DFT results

Crystal; System; Method; Remark; Result
missing O atom near the interface of noncrystalline SiO2 with the β-Ga2O3(010) surface; d = 3.1 Å from interface 1 into a-SiO2, local coordination 2 × Si; HISS; "one site in one model; a metastable level in HSE06; a nearby site is lower; a lower state of another sort isn't counted; the same calculation in HSE06 missed its lab check"; "transition level above valence band of β-Ga2O3 (+2/+1) 3.77 eV; transition level above valence band of β-Ga2O3 (+1/0) 1.73 eV"
an O vacancy with added S near the interface of amorphous Al2O3 on β-Ga2O3(-201); 1.1 Å into the amorphous Al2O3 from interface 1; TASK; "one site in one model; includes a wider rearrangement of the stack; the same calculation in HSE06 missed its lab check"; transition level above valence band of β-Ga2O3 (+2/0) 1.18 eV